Computed values

NaGaAs (C2/m), at 3 GPa / rSCAN / atomic volume 21.7 A^3/atom
HfAuNiCu (Pmmm) / LDA / atomic volume 14.4 A^3/atom
3R-indium monoselenide / optB86b-vdW / atomic volume 29.7 A^3/atom
Ba2AlO3Cl (P4/nmm) / PBEsol / atomic volume 16.8 A^3/atom